Simulation summary

CuTh<sub>2</sub> [I4/mcm]; r²SCAN; E<sub>f</sub> -0.1 eV per atom
Ca<sub>6</sub>N<sub>3</sub>H<sub>2</sub>Br [P-3m1]; r²SCAN; E<sub>f</sub> -1.2 eV per atom
Na4ZnBr6 [Cc]; r2SCAN+rVV10; E<sub>f</sub> -1.5 eV per atom
K4Y3MnS8 [R-3m]; r2SCAN+rVV10; E<sub>f</sub> -1.9 eV per atom
In<sub>2</sub>Sr<sub>2</sub>BaO<sub>6</sub> [I4mm]; r²SCAN; E<sub>f</sub> -2.4 eV per atom
B2 NpTe; r2SCAN+rVV10; E<sub>f</sub> -1.2 eV per atom
Na2Pb(OH)6 [R-3]; r2SCAN+rVV10; E<sub>f</sub> -1.3 eV per atom
MoLa<sub>2</sub>N<sub>4</sub> [P2<sub>1</sub>/c]; r²SCAN; E<sub>f</sub> -1.4 eV per atom
ZnSrNa<sub>2</sub>Sb<sub>2</sub> [Pmc2<sub>1</sub>]; r2SCAN+rVV10; E<sub>f</sub> -0.7 eV per atom
BaMnNpO5 [C2/c]; r2SCAN+U; E<sub>f</sub> -2.9 eV per atom
AuAg<sub>6</sub> [R-3m]; r²SCAN; E<sub>f</sub> 0.0 eV per atom
C30H38N6O2 [P-1]; r2SCAN+rVV10; E<sub>f</sub> -0.1 eV per atom
RbPaWO6 [Imma]; r²SCAN; E<sub>f</sub> -2.9 eV per atom
Ga<sub>9</sub>Fe<sub>4</sub>Sc<sub>11</sub> [Cmmm]; r²SCAN; E<sub>f</sub> -0.5 eV per atom
CuIrYGe<sub>2</sub> [I-4m2]; r²SCAN; E<sub>f</sub> -0.6 eV per atom
Pt<sub>5</sub>NiFe<sub>2</sub> [Pbam]; r²SCAN; E<sub>f</sub> -0.3 eV per atom
RhPd3Pt8 [P1]; r²SCAN; E<sub>f</sub> 0.0 eV per atom
ScCa<sub>6</sub>S<sub>8</sub> [Fm-3m]; r²SCAN; E<sub>f</sub> -2.2 eV per atom
Sn<sub>2</sub>CuPtY [I-4m2]; r²SCAN; E<sub>f</sub> -0.5 eV per atom
K2CdSiO4 [Pca21]; r²SCAN; E<sub>f</sub> -2.2 eV per atom
IrNi<sub>6</sub>Fe<sub>3</sub> [P2<sub>1</sub>/m]; r²SCAN; E<sub>f</sub> -0.1 eV per atom
CaCsSbI<sub>6</sub> [P312]; r2SCAN+rVV10; E<sub>f</sub> -1.1 eV per atom
CrFrP<sub>2</sub>S<sub>7</sub> [C2]; r2SCAN+rVV10; E<sub>f</sub> -0.7 eV per atom
Co<sub>3</sub>Fe<sub>4</sub> [R-3m]; r²SCAN; E<sub>f</sub> -0.1 eV per atom
TcRb<sub>2</sub>Cl<sub>5</sub>F [I4mm]; r2SCAN+rVV10; E<sub>f</sub> -1.9 eV per atom
GaEu<sub>3</sub>Na<sub>3</sub>Sb<sub>4</sub> [P6<sub>3</sub>mc]; r2SCAN+rVV10; E<sub>f</sub> -0.9 eV per atom
Co<sub>7</sub>Ca<sub>2</sub> [R-3m]; r²SCAN; E<sub>f</sub> 0.1 eV per atom
Zr6Sb2As [Amm2]; r²SCAN; E<sub>f</sub> -0.8 eV per atom
LiC<sub>5</sub>H<sub>3</sub>O<sub>4</sub>N<sub>2</sub>·H<sub>2</sub>O [P1]; r2SCAN+rVV10; E<sub>f</sub> -0.9 eV per atom
α-Mg<sub>4</sub>B<sub>2</sub>S<sub>6</sub>O<sub>25</sub>; r²SCAN; E<sub>f</sub> -2.0 eV per atom
La5BiTe4 [I4/mmm]; r2SCAN+rVV10; E<sub>f</sub> -1.7 eV per atom
In<sub>7</sub>Sc [Fm-3m]; r²SCAN; E<sub>f</sub> -0.2 eV per atom